{"formula": "bare (110)-oriented tantalum surface", "case": "ordered monolayer of the carboxylic acid C5H10O2 (R-COOH → RCOO* + ½ H2, R = butyl), surface density 5.21 molecules per nm², 2 in each cell", "xc": "rev-vdW-DF2", "remark": "this kind of calculation missed its lab check; such tilts were far too large; a carboxylate has bent over, and binds through its carbon too", "average chain tilt angle with respect to the surface normal [°]": 13}
{"formula": "pristine (101̄0) surface of wurtzite ZnO", "case": "ordered monolayer of the carboxylic acid C12H24O2 (R-COOH → RCOO* + H*, R = undecyl, H* on a surface anion), surface density 4.47 molecules per nm², 3 in each cell", "xc": "rev-vdW-DF2", "remark": "this kind of calculation missed its lab check; such tilts were far too large", "average chain tilt angle with respect to the surface normal [°]": 35}
{"formula": "bare (110) surface of RuAl", "case": "ordered monolayer of the thiol C4H10S (R-SH → RS* + ½ H2, R = butyl), surface density 5.32 molecules per nm², 2 in each cell", "xc": "rev-vdW-DF2", "remark": "this kind of calculation missed its lab check; r2SCAN+rVV10's magnetism here may be an artefact; such tilts were far too large", "average chain tilt angle with respect to the surface normal [°]": 25}
{"formula": "hydroxyl-terminated α-Al₂O₃(0001) (bridging OH, 15.3 nm⁻²)", "case": "ordered monolayer of the aminosilane C10H16F9NSi (O-H* + R-SiMe2(NMe2) → O-SiMe2R* + HNMe2, R = 1H,1H,2H,2H-perfluorohexyl), surface density 3.41 molecules per nm², 2 in each cell", "xc": "rev-vdW-DF2", "remark": "this kind of calculation missed its lab check; such tilts were far too large", "average chain tilt angle with respect to the surface normal [°]": 15}
{"formula": "bare β-Ga2O3(010)", "case": "ordered monolayer of the carboxylic acid C9H18O2 (R-COOH → RCOO* + H*, R = octyl, H* on a surface anion), 2.91 molecules per nm², 2 per cell", "xc": "rev-vdW-DF2", "remark": "this kind of calculation missed its lab check; such tilts were far too large", "average chain tilt angle with respect to the surface normal [°]": 59.5}
{"formula": "clean rutile TiO₂(110)", "case": "ordered monolayer of the thiol C6H5F9S (R-SH → RS* + H*, R = 1H,1H,2H,2H-perfluorohexyl, H* on a surface anion), surface density 2.09 molecules per nm², 2 in each cell", "xc": "rev-vdW-DF2", "remark": "this kind of calculation missed its lab check; sensitive to the slab's thickness; such tilts were far too large", "average chain tilt angle with respect to the surface normal [°]": 62}
{"formula": "bare tetragonal SrTiO3(001), SrO-ended", "case": "ordered monolayer of the amine C4H11N (R-NH2 → RNH2*, R = butyl), surface density 4.95 molecules per nm², 3 in each cell", "xc": "rev-vdW-DF2", "remark": "this kind of calculation missed its lab check; such tilts were far too large", "average chain tilt angle with respect to the surface normal [°]": 35.7}
{"formula": "hydroxylated rutile SnO2(110), with 4.7 terminal OH and 4.7 bridging OH per nm²", "case": "ordered monolayer of the silanetriol C12H28O3Si (O-H* + R-Si(OH)3 → O-Si(OH)2R* + H2O, R = dodecyl), 3.11 molecules per nm², 2 per cell", "xc": "rev-vdW-DF2", "remark": "this kind of calculation missed its lab check; sensitive to the slab's thickness; such tilts were far too large; the silanes aren't cross-linked", "average chain tilt angle with respect to the surface normal [°]": 56}
{"formula": "hydrogen-terminated silicon (111) surface with a single hydrogen atom on every outermost silicon atom", "case": "ordered monolayer of the alkene C8H3F5 (Si-H* + R-CH=CH2 → Si-CH2CH2R*, R = pentafluorophenyl), surface density 3.13 molecules per nm², 2 in each cell", "xc": "rev-vdW-DF2", "remark": "this kind of calculation missed its lab check; such tilts were far too large", "average chain tilt angle with respect to the surface normal [°]": 9.5}
{"formula": "β-Si₃N₄(0001) with OH at 6.0 × 10¹⁴ cm⁻² and NH at 6.0 × 10¹⁴ cm⁻²", "case": "ordered monolayer of the silanetriol C12H28O3Si (O-H* + R-Si(OH)3 → O-Si(OH)2R* + H2O, R = dodecyl), surface density 4 molecules per nm², 2 in each cell", "xc": "rev-vdW-DF2", "remark": "this kind of calculation missed its lab check; such tilts were far too large; the silanes aren't cross-linked", "average chain tilt angle with respect to the surface normal [°]": 41.5}
{"formula": "pristine (001) facet of monoclinic-phase ZrO₂", "case": "ordered monolayer of the amine C4H11N (R-NH2 → RNH2*, R = butyl), surface density 2.48 molecules per nm², 2 in each cell", "xc": "rev-vdW-DF2", "remark": "this kind of calculation missed its lab check; such tilts were far too large; includes a rearrangement of the surface", "average chain tilt angle with respect to the surface normal [°]": 70.5}
{"formula": "4H-SiC(0001), with one OH on each top Si atom", "case": "ordered monolayer of the aminosilane C16H21NSi (O-H* + R-SiMe2(NMe2) → O-SiMe2R* + HNMe2, R = biphenyl-4-yl), surface density 3.05 molecules per nm², 2 in each cell", "xc": "rev-vdW-DF2", "remark": "this kind of calculation missed its lab check; on the hexagonally stacked one of this polytype's two terraces; such tilts were far too large", "average chain tilt angle with respect to the surface normal [°]": 36}